1. Ba₃LaTe₄ in Cmmm, K_Ba defect (site 1 of 2), on 1 of 12 sublattice sites: DFT (r2SCAN) substitution energy 0.68 eV
2. BaScP₂O₈ in P3̄m1, Se_P defect, on 1 of 6 sublattice sites: DFT (r2SCAN) (remark: doubtful) substitution energy 4.79 eV
3. Zr₂GaC in R3m, Ge_Ga defect, on 1 of 7 sublattice sites: PET-OMat-S (machine-learned potential) substitution energy -0.48 eV
4. SrPd2Al in R-3m, La substituting for Sr, 1 in 8: hybrid DFT (HSE06) (remark: doubtful: it includes the strain energy of another functional's geometry) substitution energy -0.45 eV